Simulation summary

| Crystal | Symmetry | System | Method | Result |
|---|---|---|---|---|
| AsCrF6 | R-3 | - | PBEsol+DMFT | max. long-lived d moment (PM state) 2.951 μB; largest instantaneous d-shell magnetic moment 3.033 μB |
| NiAl3 | P-1 | - | PBEsol+DMFT | max. long-lived d moment (PM state) 0.058 μB; largest instantaneous d-shell magnetic moment 0.966 μB; quasiparticle mass renormalisation 1.109 |
| FeMn3B2 | Fmm2 | - | PBEsol+DMFT | max. long-lived d moment (PM state) 0.475 μB; largest instantaneous d-shell magnetic moment 2.005 μB; quasiparticle mass renormalisation 1.541 |
| NiCN2 | R-3m | -3% biaxial strain parallel to (0001) | PBEsol+DMFT | max. long-lived d moment (PM state) 1.761 μB; largest instantaneous d-shell magnetic moment 1.830 μB |
| Ti3Co4Zn | R-3m | - | PBEsol+DMFT | max. long-lived d moment (PM state) 0.417 μB; largest instantaneous d-shell magnetic moment 1.621 μB; quasiparticle mass renormalisation 1.606 |
| FeGe2 | I4/mcm | (110) biaxial strain, ε∥ = +2.4%, ε⊥ = 0 | PBEsol+DMFT | max. long-lived d moment (PM state) 1.037 μB; largest instantaneous d-shell magnetic moment 1.961 μB; quasiparticle mass renormalisation 2.781 |
| ordered Co2Si0.5Ge0.5 | Imma | in the Pd4SiGe lattice | PBEsol+DMFT | max. long-lived d moment (PM state) 1.339 μB; largest instantaneous d-shell magnetic moment 1.768 μB; quasiparticle mass renormalisation 3.148 |
| V5Pt | Cmmm | - | PBEsol+DMFT | max. long-lived d moment (PM state) 0.222 μB; largest instantaneous d-shell magnetic moment 1.931 μB; quasiparticle mass renormalisation 1.277 |
| WPd2Ag | P4/mmm | - | PBEsol+DMFT | max. long-lived d moment (PM state) 0.009 μB; largest instantaneous d-shell magnetic moment 0.760 μB; quasiparticle mass renormalisation 1.018 |
| TaVGa | Imma | -1% biaxial strain parallel to (100) | PBEsol+DMFT | max. long-lived d moment (PM state) 0.224 μB; largest instantaneous d-shell magnetic moment 1.865 μB; quasiparticle mass renormalisation 1.170 |
| Sr2CuZnO4 | P4/mmm | +1% biaxial strain parallel to (001) | PBEsol+DMFT | max. long-lived d moment (PM state) 0.652 μB; largest instantaneous d-shell magnetic moment 0.900 μB |
| NbCo2 | Immm | - | PBEsol+DMFT | max. long-lived d moment (PM state) 0.435 μB; largest instantaneous d-shell magnetic moment 1.730 μB; quasiparticle mass renormalisation 1.707 |
| ZrVSi | P4/nmm | - | PBEsol+DMFT | max. long-lived d moment (PM state) 0.178 μB; largest instantaneous d-shell magnetic moment 1.855 μB |
| ZnLaRu2Ge2 | P4mm | - | PBEsol+DMFT | max. long-lived d moment (PM state) 0.045 μB; largest instantaneous d-shell magnetic moment 1.437 μB; quasiparticle mass renormalisation 1.069 |
| V2MoAl | P4_2/mmc | - | PBEsol+DMFT | max. long-lived d moment (PM state) 0.348 μB; largest instantaneous d-shell magnetic moment 1.907 μB; quasiparticle mass renormalisation 1.300 |
| Mn4Fe2Si5Ge | Imm2 | - | PBEsol+DMFT | max. long-lived d moment (PM state) 1.493 μB; largest instantaneous d-shell magnetic moment 2.327 μB |
| paramontroseite VO2 | - | (001) biaxial strain, ε∥ = +2%, ε⊥ = 0 | PBEsol+DMFT | max. long-lived d moment (PM state) 0.755 μB; largest instantaneous d-shell magnetic moment 1.583 μB; quasiparticle mass renormalisation 2.258 |
| hexagonal CrSi2 | - | - | PBEsol+DMFT | max. long-lived d moment (PM state) 0.093 μB; largest instantaneous d-shell magnetic moment 1.807 μB |
| NbAl | P2_1/m | - | PBEsol+DMFT | max. long-lived d moment (PM state) 0.092 μB; largest instantaneous d-shell magnetic moment 1.731 μB; quasiparticle mass renormalisation 1.101 |
| Ca2RuRhN2 | Pmmm | - | PBEsol+DMFT | max. long-lived d moment (PM state) 0.452 μB; largest instantaneous d-shell magnetic moment 1.667 μB; quasiparticle mass renormalisation 1.361 |
| Fe2Pd3Cu | P4/mmm | in the Fe2Pd3Au lattice | PBEsol+DMFT | max. long-lived d moment (PM state) 2.906 μB; largest instantaneous d-shell magnetic moment 3.018 μB |
| CoCuPd8 | Cmmm | - | PBEsol+DMFT | max. long-lived d moment (PM state) 1.932 μB; largest instantaneous d-shell magnetic moment 2.031 μB |
| RuGa3 | P42/mnm | - | PBEsol+DMFT | max. long-lived d moment (PM state) 0.000 μB; largest instantaneous d-shell magnetic moment 1.429 μB |
| VS | Pnma | shear strain of +0.75% between the [001] and [100] directions | PBEsol+DMFT | max. long-lived d moment (PM state) 0.406 μB; largest instantaneous d-shell magnetic moment 1.882 μB; quasiparticle mass renormalisation 1.480 |